When Co3 Ga1 Mg2 (#166) is calculated with MS-PBEl, the density of states within about 0.2 eV of the Fermi level is 0.325 states/eV per atom, the spin polarisation near the Fermi level is -2.23 % and the largest spin moment on one atom is 1.506 μB. We ran r²SCAN+rVV10 on Nb2 Ni3 S8 (#164) (remark: not the ground state) and found that its volume is 19.9 Å³ per atom. When Co3 Cu1 Nb2 (#166) (+2% isotropic strain within the (10-10) plane) is calculated with SevenNet-0 (machine-learned potential), the volume is 13.2 Å³ per atom. When CoNi12Au3 (P4/mmm) is calculated with GGA-PBEsol (remark: without LO-TO splitting), the highest zone-center phonon frequency is 280 cm⁻¹. We ran LDA on MoSn4C5 (P3m1) and found that its density of states within about 0.2 eV of the Fermi level is 0.276 states/eV per atom. We ran GGA-PBEsol on As3 Ga1 In5 Sb3 (#25) (uniaxial [100] strain of +3.6%) and found that its volume is 30.8 Å³ per atom. We ran rMS-RPBEl on In1 O4 V1 (#88) (+4.5% [100]/[001] shear strain) (remark: doubtful) and found that its hole mass (harmonic mean over directions) is 1.846 m_e. We ran GGA-PBEsol on C1 Cu1 N1 O1 (#186) (remark: without LO-TO splitting) and found that its highest zone-center phonon frequency is 2394 cm⁻¹.